Calculated properties

With PW6B95-D3(BJ)//ωB97X-D3(BJ), we obtain for the gas-phase oxidative addition W(CO)5 + CH3OH → WH(CH3O)(CO)5 (remark: the same calculation in ωB97M-V missed its lab check on activation energies) a singlet TS enthalpy relative to isolated reactants (T = 298 K) of 78.7 kJ/mol.